Computed values

## N_O in amorphous In-Ga-Zn-O (In:Ga:Zn = 1:1:4), O position with first-shell Zn at 1.90, 1.91 Å and In at 2.07 Å in the undefected host, E<sub>F</sub> at the CB minimum, (1/2)N<sub>2</sub> and (1/2)O<sub>2</sub> as energy references
HISS results
remark: a learned potential made the glass; not checked against measurements, and a related check on crystals missed; one site in one model; may include the glass's own relaxation; includes a lasting rearrangement of the glass
formation energy of the defect in the +1 charge state: 6.29 eV

## NH adsorbed on the Hf/N-terminated HfN(100) surface
rev-vdW-DF2 results
remark: this method missed its lab check; the program warned about an electronic state
E<sub>form</sub> using NH<sub>3</sub> gas and H<sub>2</sub> gas as references: -0.12 eV

## Ni(C<sub>2</sub>H<sub>5</sub>)Cl adsorbed on the Al/Ni-terminated NiAl(110) surface
optB88-vdW//rev-vdW-DF2 results
remark: the same calculation in rev-vdW-DF2 missed its lab check
formation energy relative to Ni(s), CH<sub>4</sub>(g), HCl(g) and H<sub>2</sub>(g): 0.42 eV

## MoO<sub>2</sub>(HCl)N adsorbed on the Mo/N-terminated (001) surface of β-Mo<sub>2</sub>N
rev-vdW-DF2 results
remark: this method missed its lab check; some starts fell apart, so it may be short-lived
E<sub>form</sub> (ref. Mo(s), HCl(g), NH<sub>3</sub>(g), H<sub>2</sub>O(g), H<sub>2</sub>(g)): -2.30 eV

## F_O in amorphous In-Ga-Zn-O (In:Ga:Zn = 2:1:3), O site with d(O–Zn) = 1.89 Å and d(O–In) = 2.05, 2.12 Å in the defect-free cell, ε<sub>F</sub> at CBM, μ = ½E(F<sub>2</sub>) and ½E(O<sub>2</sub>)
HSE06 results
remark: a learned potential made the glass; not checked against measurements; one site in one model
formation energy of the defect in the +1 charge state: -1.68 eV

## two H trapped at one O vacancy in amorphous In–Zn–O with an In:Zn cation ratio of 1:1, site mean, E<sub>F</sub> set to the CBM, μ values = ½E(O<sub>2</sub>) and ½E(H<sub>2</sub>)
HSE06 (relaxed in HSE06) results
remark: a learned potential made the glass; not checked against measurements
formation energy of the defect in the +2 charge state: 1.79 eV
formation energy of the defect in the 0 charge state: 3.91 eV

## Cl_O in amorphous In-Ga-Zn-O (In:Ga:Zn = 4:1:1), O site with Zn–O = 2.02 Å and In–O = 2.16, 2.16, 2.39 Å before defect formation, E<sub>F</sub> = E<sub>CBM</sub>, chemical potentials from ½Cl<sub>2</sub> and ½O<sub>2</sub>
r²SCAN results
remark: a learned potential made the glass; not checked against measurements; one site in one model
formation energy of the defect in the +1 charge state: 0.90 eV

## F interstitial in amorphous Ga<sub>2</sub>O<sub>3</sub>, site of a twofold-coordinated fluoride anion at charge -1, F–Ga distances of 2.05 and 2.05 Å, Fermi energy at the conduction band edge, with respect to ½F<sub>2</sub>
HSE06 (relaxed in HSE06) results
remark: a learned potential made the glass; not checked against measurements; one site in one model
formation energy of the defect in the -1 charge state: -3.34 eV

## CCCCC(ads) on Rh(211)
RPBE//rev-vdW-DF2 results
remark: the same calculation in rev-vdW-DF2 missed its lab check
E<sub>form</sub> using CH<sub>4</sub> gas and H<sub>2</sub> gas as references: 9.40 eV

## chlorine substituting for oxygen in amorphous indium zinc oxide with In:Zn = 2:1, on a fourfold O site with Zn (1.96, 2.04 Å) and In (2.13, 2.20 Å) neighbors in the pristine host, Fermi energy at the conduction band edge, with respect to ½Cl<sub>2</sub> and ½O<sub>2</sub>
HSE06 (relaxed in HSE06) results
remark: a learned potential made the glass; not checked against measurements; one site in one model
formation energy of the defect in the +1 charge state: 1.50 eV

## CH<sub>2</sub>/θ-CuAl<sub>2</sub>(001) (Al termination, CH<sub>3</sub> precoverage 8.2 nm⁻²), slab cell with a surface area of 1.46 nm²
rev-vdW-DF2 results
remark: this method missed its lab check on clean surfaces; the surface itself rearranges; the layer rearranges into a higher form than its reference, and a lower one may exist
E<sub>form</sub> using CH<sub>4</sub> gas and H<sub>2</sub> gas as references: 1.52 eV
ΔΔE_ads vs. clean surface (positive = weaker binding): 1.27 eV

## an O vacancy near the interface of Al2O3 on Si(001), 4.3 Å into the amorphous Al2O3 from interface 1, the upper (001) face of Si against Al2O3, at a site bonded to 3 Al, Fermi level at the VBM of Si, against O2 molecules
HSE06 results
remark: one site in one model; includes a wider rearrangement of the stack; an unsure charge correction; not checked against measurements
formation energy, charge state +1: 5.52 eV

## Si-terminated hexagonal MoSi<sub>2</sub>(10-11) with adsorbed SiHCl<sub>2</sub>
RPBE//rev-vdW-DF2 results
remark: the same calculation in rev-vdW-DF2 missed its lab check; some starts fell apart, so it may be short-lived
formation energy taking HCl(g), SiH<sub>4</sub>(g) and H<sub>2</sub>(g) as reference states: -1.31 eV

## TaCl adsorbate on TaSi<sub>2</sub>(10-12), Si-terminated
r2SCAN+rVV10//rev-vdW-DF2 results
remark: the same calculation in rev-vdW-DF2 missed its lab check
formation energy relative to Ta(s), HCl(g) and H<sub>2</sub>(g): -1.90 eV

## the Mo vacancy on bcc Mo(111), ideal cut
RPBE results
remark: not checked against measurements; this ideal face wouldn't be stable in equilibrium
energy of formation relative to the bulk: 0.59 eV

## H adatom on Ir(111) already carrying 7.8 CH species/nm², slab cell with a surface area of 1.03 nm²
optB88-vdW//rev-vdW-DF2 results
remark: the same calculation in rev-vdW-DF2 missed its lab check on clean surfaces
formation energy with H<sub>2</sub>(g) as the reference state: -0.31 eV
ΔΔE_ads vs. clean surface (positive = weaker binding): 0.16 eV

## CHNH adsorbed on Ru/Si-terminated CsCl-type RuSi(110)
optB88-vdW//rev-vdW-DF2 results
remark: the same calculation in rev-vdW-DF2 missed its lab check
formation energy taking CH<sub>4</sub>(g), NH<sub>3</sub>(g) and H<sub>2</sub>(g) as reference states: 1.54 eV

## IrCp adsorbed on Si-terminated IrSi(011) (axes b < a < c)
optB88-vdW//rev-vdW-DF2 results
remark: the same calculation in rev-vdW-DF2 missed its lab check
formation energy relative to Ir(s), CH<sub>4</sub>(g) and H<sub>2</sub>(g): 4.86 eV

## Co(cyclo[CCHCHCHCH]) adsorbed on Co/Si-terminated CoSi(100) precovered with 15.4 Si per nm², slab cell with a surface area of 1.17 nm²
rev-vdW-DF2 results
remark: this method missed its lab check on clean surfaces; the surface itself rearranges
formation energy relative to Co(s), CH<sub>4</sub>(g) and H<sub>2</sub>(g): 4.38 eV
ΔΔE_ads vs. clean surface (positive = weaker binding): -0.75 eV

## NH2 adsorbed on Ru(0001) precovered with 1.9 (EtCp) per nm², 1.59 nm² cell
rev-vdW-DF2 results
remark: this method missed its lab check on clean surfaces
E<sub>form</sub> using NH<sub>3</sub> gas and H<sub>2</sub> gas as references: -0.52 eV

## N_O in amorphous In-Ga-Zn-O (In:Ga:Zn = 1:2:1), E<sub>F</sub> = E<sub>C</sub>, μ = ½E(N<sub>2</sub>) and ½E(O<sub>2</sub>), site with original d(O–Ga) = 1.84 Å, d(O–Zn) = 1.92 Å, d(O–In) = 2.10 Å
HISS results
remark: a learned potential made the glass; not checked against measurements, and a related check on crystals missed; one site in one model
formation energy of the defect in the +1 charge state: 6.73 eV

## CH<sub>3</sub>N(CH<sub>2</sub>)CHCHN(CH<sub>2</sub>)CH<sub>3</sub> on Ni-terminated delta-Ni<sub>2</sub>Si(100) (axes b < a < c)
RPBE//rev-vdW-DF2 results
remark: the same calculation in rev-vdW-DF2 missed its lab check
formation energy taking CH<sub>4</sub>(g), NH<sub>3</sub>(g) and H<sub>2</sub>(g) as reference states: 8.09 eV

## nitrogen substituting for oxygen in amorphous gallium zinc oxide with Ga:Zn = 1:2, fourfold oxygen site, Zn–O bonds of 1.95, 1.97, 2.00 and 2.02 Å before substitution, ε<sub>F</sub> at the CBM, ½N<sub>2</sub> and ½O<sub>2</sub> as references
HISS results
remark: a learned potential made the glass; not checked against measurements, and a related check on crystals missed; one site in one model
formation energy of the defect in the +1 charge state: 6.30 eV
formation energy of the defect in the -1 charge state: 3.55 eV

## interstitial Cl in amorphous In-Ga-Zn oxide (In:Ga:Zn = 1:3:2), at a site where it rests at charge -1 as a chloride ion, with Cl bonded to Zn at 2.52 Å, Ga at 2.59 Å, Ga at 2.64 Å, In at 2.93 Å, Fermi level at the conduction band minimum, against ½Cl2
r²SCAN results
remark: a learned potential made the glass; not checked against measurements; one site in one model; includes a lasting rearrangement of the glass
formation energy of the defect in the -1 charge state: -1.43 eV